compound  symmetry  case  method  remark  result
InGa3S4Te2  P1  -  r2SCAN  -  mean electronic relative permittivity 6.335; long-wavelength refractive index (mean over directions) 2.517
Cs2CaCdSb2  P-4m2, tetragonal  -  PBEsol  doubtful  mean electronic relative permittivity 8.607; mean lattice thermal conductivity at 300 K 1.104 W/(m K); lattice thermal conductivity across the c axis at 300 K 1.365 W/(m K); lattice thermal conductivity along the c axis at 300 K 0.583 W/(m K); mean lattice thermal conductivity at 300 K with a single isotope of each element 1.108 W/(m K); long-wavelength refractive index (mean over directions) 2.934
CsZnI3  Cmc2_1, orthorhombic  pressure: 1.5 GPa  r²SCAN+D3(BJ)-ATM  -  mean electronic relative permittivity 3.805; long-wavelength refractive index (mean over directions) 1.951
SrPbTeO6  P312, trigonal  -  LDA  -  mean electronic relative permittivity 3.898; long-wavelength refractive index (mean over directions) 1.974; birefringence (extraordinary less ordinary index) -0.280
Sr2LaNbO6  C2/m, monoclinic  -  r2SCAN  -  mean electronic relative permittivity 4.292; long-wavelength refractive index (mean over directions) 2.072
CsNa4H5  C2/m, monoclinic  -  r²SCAN+D3(BJ)  -  mean electronic relative permittivity 2.880; long-wavelength refractive index (mean over directions) 1.697
Mg2Zn2S3Te  Amm2  -1.2% uniaxial strain along [010]  PBEsol  doubtful  mean electronic relative permittivity 5.730; long-wavelength refractive index (mean over directions) 2.394
KLi2P  Pmmn, orthorhombic  -  PBEsol  doubtful  mean electronic relative permittivity 5.774; mean lattice thermal conductivity at 300 K 2.782 W/(m K); mean lattice thermal conductivity at 300 K with a single isotope of each element 2.823 W/(m K); long-wavelength refractive index (mean over directions) 2.403